Calculated properties

1. Mg-doped wurtzite ZnO with Mg on 16.7% of cation sites, (0001) layer, 0% biaxial strain, one quasi-random Zn40Mg8O48 structure, lowest polarization-inversion path found with no constraint on the path, 48 formula units: HSE06 on r2SCAN+rVV10 geometries (remark: not checked against measurements) energy barrier for polarization reversal 54.5 meV per formula unit
2. cadmium-doped HfO2 in the polar Pca2_1 phase, Cd on 6.25% of cation sites with compensating V_O on 3.12% of O sites, zero pressure, single Hf30Cd2O62 SQS realization, lowest switching path found with all atoms free to move independently, 32 f.u.: DFT-LDA (remark: not checked against measurements) energy barrier for polarization reversal 31.2 meV per formula unit
3. La-doped wurtzite Al0.67Sc0.33N with La on 16.7% of cation sites, (0001) layer, 0% biaxial strain, one quasi-random Al24Sc16La8N48 structure, lowest polarization-inversion path found with no constraint on the path, 48 formula units: r2SCAN+rVV10 (remark: not checked against measurements) energy barrier for polarization reversal 35.7 meV per formula unit
4. Ti-alloyed polar Pca2₁ ZrO2 with Ti on 6.25% of cation sites, (001) layer, -2% biaxial strain, one quasi-random Zr30Ti2O64 structure, lowest polarization-inversion path found with no constraint on the path, 32 formula units: DFT (PBEsol) (remark: not checked against measurements; the path passes a structure below both polar states) energy barrier for polarization reversal 25.6 meV per formula unit
5. wurtzite Ga0.75Sc0.25N with Lu on 4.17% of the cation sites, stress-free, one quasi-random Ga34Sc12Lu2N48 cell, lowest unconstrained path found for polarization reversal in 48 formula units: DFT (r2SCAN) (remark: not checked against measurements) energy barrier for polarization reversal 83.8 meV per formula unit
6. neodymium-doped HfO2 in the polar Pca2_1 phase, Nd on 6.25% of cation sites with compensating V_O on 1.56% of O sites, stress-free boundary conditions, one quasirandom Hf30Nd2O63 simulation cell, whole-cell polarization switching that swaps polar and spacer layers: r2SCAN+rVV10 (remark: not checked against measurements; another path to the same state is lower) energy barrier for polarization reversal 87.8 meV per formula unit
7. Zr-alloyed polar Pca2₁ HfO2 with Zr on 50% of cation sites, no applied stress, one quasirandom Hf16Zr16O64 supercell, single-domain homogeneous reversal by way of the T phase (P4_2/nmc): DFT (r2SCAN) (remark: not checked against measurements) energy barrier for polarization reversal 61.1 meV per formula unit, ΔE(reversed − initial), same dopant site occupancy -0.1 meV per formula unit, spontaneous polarisation along c, taken as half the switched charge 52.0 μC/cm²
8. Al,Ge-codoped polar orthorhombic (Pca2_1) Hf0.5Zr0.5O2 with Al on 6.25% and Ge on 3.12% of the cation sites and compensating vacancies on 1.56% of the O sites, stress-free, one Zr15Hf14Al2GeO63 SQS, homogeneous ferroelectric reversal, oxygen shifting across the cation planes via the Pbcm phase: DFT-LDA (remark: not checked against measurements) energy barrier for polarization reversal 152.6 meV per formula unit, ΔE(reversed − initial), same dopant site occupancy 15.2 meV per formula unit, spontaneous polarisation along c, taken as half the switched charge 76.9 μC/cm²
9. polar orthorhombic (Pca21) ZrO2 with Sn on 6.25% of the cation sites and uncompensated vacancies on 1.56% of the O sites, stress-free, one quasi-random Zr30Sn2O63 cell, uniform polarization reversal with the polar and spacer layers swapping roles: DFT-LDA (remark: not checked against measurements) energy barrier for polarization reversal 43.6 meV per formula unit, ΔE(reversed − initial), same dopant site occupancy 21.6 meV per formula unit, spontaneous polarisation along c, taken as half the switched charge 53.1 μC/cm²
10. wurtzite ZnO with Mg on 25% of the cation sites, stress-free, one quasi-random Zn36Mg12O48 cell, lowest unconstrained path found for polarization reversal in 48 formula units: DFT (PBEsol) (remark: not checked against measurements) energy barrier for polarization reversal 56.0 meV per formula unit
11. scandium-doped ZrO2 in the polar Pca2_1 phase, Sc on 12.5% of cation sites with compensating V_O on 3.12% of O sites, no applied stress, one quasirandom Zr28Sc4O62 supercell, single-domain homogeneous reversal by way of the T phase (P4_2/nmc): r2SCAN+rVV10 (remark: not checked against measurements; the polar phase is strongly distorted; the path passes a structure below both polar states) energy barrier for polarization reversal 10.0 meV per formula unit
12. Lu-doped wurtzite GaN with Lu on 33.3% of cation sites, zero pressure, single Ga32Lu16N48 SQS realization, lowest switching path found with all atoms free to move independently, 48 f.u.: HSE06 on r2SCAN+rVV10 geometries (remark: not checked against measurements) energy barrier for polarization reversal 62.9 meV per formula unit